Calculated properties

Within HSE06, L12-ordered CoPt3 (applied [110]–[001] shear of +2.4%) (remark: without LO-TO splitting) is found to have a highest phonon wavenumber at q = 0 (without LO–TO splitting) of 208 cm⁻¹.
Rb2TlI3 (Immm) ((001) biaxial strain, ε = +0.75%) was studied in PET-OMat-S (machine-learned potential) (remark: without LO-TO splitting), where its highest phonon wavenumber at q = 0 (without LO–TO splitting) equals 72 cm⁻¹.
MgZn4Se5 (I-4m2) ((001) biaxial strain, ε = -4.5%) was studied in GGA-PBEsol (remark: without LO-TO splitting), where its highest phonon wavenumber at q = 0 (without LO–TO splitting) equals 359 cm⁻¹.
HfTiCu (I4mm) was studied in HSE06 (remark: without LO-TO splitting), where its highest phonon wavenumber at q = 0 (without LO–TO splitting) equals 252 cm⁻¹.
Within rVV10, Sn2S3Te (P3m1) (lattice fixed to that of Zr2S3Te) (remark: without LO-TO splitting) is found to have a highest phonon wavenumber at q = 0 (without LO–TO splitting) of 313 cm⁻¹.
In3GaAlSb5 (R3m) (+4.5% shear strain between [0001] and [1-100]) was studied in GGA-PBEsol (remark: without LO-TO splitting), where its highest phonon wavenumber at q = 0 (without LO–TO splitting) equals 308 cm⁻¹.
Pd3Zn (Pm-3m) ((001) biaxial strain, ε = -1.5%) was studied in GGA-PBEsol (remark: without LO-TO splitting), where its highest phonon wavenumber at q = 0 (without LO–TO splitting) equals 236 cm⁻¹.
Ta2O5 (Cmmm) (applied [001]–[100] shear of +4.5%) was studied in r²SCAN (remark: without LO-TO splitting), where its highest phonon wavenumber at q = 0 (without LO–TO splitting) equals 859 cm⁻¹.
Within GGA-PBEsol, MgVO3 (Cmcm) ((100) biaxial strain, ε = +0.8%) (remark: without LO-TO splitting) is found to have a highest phonon wavenumber at q = 0 (without LO–TO splitting) of 967 cm⁻¹.
Within SevenNet-0 (machine-learned potential), Cs2VMnF6 (Fm-3m) (remark: without LO-TO splitting) is found to have a highest phonon wavenumber at q = 0 (without LO–TO splitting) of 360 cm⁻¹.
Mg2Zn3SSe4 (R3m) (biaxially strained by +1.6% in the (10-10) plane, cell otherwise fixed) was studied in HSE06 (remark: without LO-TO splitting), where its highest phonon wavenumber at q = 0 (without LO–TO splitting) equals 324 cm⁻¹.
Within SevenNet-0 (machine-learned potential), Rh5Ni (P4/mmm) (remark: without LO-TO splitting) is found to have a highest phonon wavenumber at q = 0 (without LO–TO splitting) of 227 cm⁻¹.
YSbO4 (Cmmm) was studied in GGA-PBEsol (remark: without LO-TO splitting), where its highest phonon wavenumber at q = 0 (without LO–TO splitting) equals 744 cm⁻¹.
Within MACE-MPA-0+D3(BJ) (machine-learned potential), K4PdP2S8 (P-1) (remark: without LO-TO splitting) is found to have a highest phonon wavenumber at q = 0 (without LO–TO splitting) of 562 cm⁻¹.
CaScCu2Pb2 (P-3m1) was studied in SevenNet-0 (machine-learned potential) (remark: without LO-TO splitting), where its highest phonon wavenumber at q = 0 (without LO–TO splitting) equals 169 cm⁻¹.
Ag3TiF7 (R3m) (+2% uniaxial strain along [11-20]) was studied in GGA-PBEsol (remark: without LO-TO splitting), where its highest phonon wavenumber at q = 0 (without LO–TO splitting) equals 538 cm⁻¹.